First-principles data

## Rb2TeO2F4, (110) film, thickness ≈ 10 Å, indexed as {10-10} in the underlying hexagonal cell, K substituted for the outermost Rb
PBEsol results
mean nearest-neighbour distance: 2.101 Å
thickness between the outermost atoms: 8.482 Å
nearest-neighbor distance between a substituted site and the rest of the film: 2.704 Å

## Hg2Al3GaSe4 in Cm
r2SCAN results
bulk modulus: 20 GPa

## trigonal BaSi2, neutral barium-on-silicon antisite (Ba_Si), 54 atoms/cell
r2SCAN+rVV10 results
near-Fermi-level density of states (DOS, window half-width ≈ 0.4 eV): 0.330 states/eV per atom

## NbMoS2Se2 in P-6m2, neutral molybdenum vacancy (V_Mo), 24 atoms/cell
r2SCAN+D3(BJ) results
average outward displacement of the defect's nearest neighbors: 0.005 Å
largest host-atom relaxation distance: 0.056 Å

## RhCu2In in I-4m2, (100) surface plane, 3.9-Å-thick slab
r2SCAN results
mean nearest-neighbour distance: 2.552 Å
film thickness measured between the outermost atomic centers: 2.624 Å
closest atom–atom distance: 2.496 Å

## TiNbO4 in I41md, (110) surface plane, 4.7-Å-thick slab
HISS results
theoretical energy band gap: 0.00 eV

## SnSSe in C2/m
r2SCAN+D3(BJ)-ATM results
remark: doubtful
harmonic average of the effective mass of holes over crystal directions: 0.490 mₑ

## Cu2HgSiSeSTe2 in Cm
PBEsol results
mixing enthalpy with respect to Fmm2 Cu2HgSiS2Te2 and Fmm2 Cu2HgSiSe2Te2: -1.652 meV per atom

## Si4C3Ge in Pmc21, neutral silicon vacancy (V_Si) (next to 3 C), 32 atoms/cell
r2SCAN results
average outward displacement of the defect's nearest neighbors: 0.032 Å
largest host-atom relaxation distance: 1.943 Å

## Ga3Al2P3Sb2 in Imm2
r2SCAN results
harmonic average of the effective mass of holes over crystal directions: 0.216 mₑ

## La3NbO7 in C2221
HSE06 results
theoretical largest energy gap near the Fermi level: 4.603 eV
theoretical energy of the lowest unoccupied state relative to the highest occupied state: 4.603 eV
experiment: La3NbO7 (phase not stated): band gap 3.9 eV (powder)

## Au in C2/m, substitutional palladium atom (Pd_Au) (site 2 of 2), 1 in every 27 substituted
r2SCAN results
a: 5.016 Å
b-axis length: 2.891 Å
cell parameter along the c axis: 7.410 Å
average distance from the impurity site to the 12 nearest atoms: 2.892 Å
atomic volume change ΔΩ/Ω_0: -0.644 %

## orthorhombic SrCuO2
rVV10 results
near-Fermi-level density of states (DOS, window half-width ≈ 0.4 eV): 0.183 states/eV per atom

## BaCaTe4 in P4/nbm
PBEsol results
remark: without LO-TO splitting
ω_max(Γ): 180 cm-1

## AgCo2NiF8 in Cmmm, (010) surface plane, 10.2-Å-thick slab
HSE06 results
remark: not the ground state; doubtful: it includes the strain energy of another functional's geometry
E_surf: 0.24 J/m^2

## CsInBr2 in C2/c
r2SCAN results
electron effective mass m*: 0.71 mₑ

## B20 NiSi in P213, (001) surface, 4.5 Å film
BLYP results
remark: doubtful
vacuum work function: 4.24 eV
experiment: NiSi (Pnma): work function 4.82 eV

## InGaAl2P4 in I-42m, (100) surface plane, 13.9-Å-thick slab
r2SCAN results
IP: 5.59 eV

## PbZnO2 in P4mm, sheet, number of layers: 1
LDA results
theoretical minimum vertical band gap: 1.675 eV

## ScZrCo2 in Fm-3m
PBEsol results
V/N: 15.1 Å³/atom

## CoPt3 in Pm-3m, V substituting for Co, 1 in 8
PBEsol+DMFT results
largest long-lived d-shell local moment in the paramagnetic state: 1.709 μB
largest instantaneous d-shell magnetic moment: 1.954 μB

## Nb4B2SnGe in P-6m2, (11-20) surface plane, 6.5-Å-thick slab
r2SCAN+SOC results
near-Fermi-level density of states (DOS, window half-width ≈ 0.2 eV): 0.551 states/eV per atom

## PtAuGa2 in P-3m1
HISS results
near-Fermi-level density of states (DOS, window half-width ≈ 0.4 eV): 0.297 states/eV per atom

## Nb5Mo in P4/mmm
LDA results
near-Fermi-level density of states (DOS, window half-width ≈ 0.2 eV): 1.186 states/eV per atom

## BaAgIn6 in P4/mmm, Pd substituting for Ag, 1 in 4
PBEsol results
remark: doubtful
substitution energy: -0.97 eV

## CuAl5 in P4/mmm
HSE06 results
near-Fermi-level density of states (DOS, window half-width ≈ 0.2 eV): 0.313 states/eV per atom

## MnIn in P4/mmm
r2SCAN results
near-Fermi-level density of states (DOS, window half-width ≈ 0.4 eV): 0.594 states/eV per atom
spin polarization near the Fermi level: -43.81 %
max. atomic spin moment m_s: 3.980 μB

## BaRh2F12 in P-1, sheet, 2-layer
r2SCAN+D3(BJ) results
CBM depth below vacuum: 8.57 eV

## ScW in P4/nmm, (001) surface plane, 7.5-Å-thick slab
r2SCAN results
mean nearest-neighbour distance: 2.775 Å
film thickness measured between the outermost atomic centers: 4.863 Å
closest atom–atom distance: 2.685 Å

## Cs2VF4 in I4/mmm, S substituting for F (next to 1 V), 1 in 20
PBEsol results
remark: not the ground state
net spin magnetization integrated over the cell: 14 μB
max. atomic spin moment m_s: 2.227 μB

## Mg2Zn2Se3Te in Cm
MACE-MPA-0 (machine-learned potential) results
bulk modulus: 47 GPa

## Sn6Ge5Si in P3m1, neutral tin vacancy (V_Sn) (site 6 of 6), 36 atoms/cell
PBEsol results
near-Fermi-level density of states (DOS, window half-width ≈ 0.4 eV): 0.216 states/eV per atom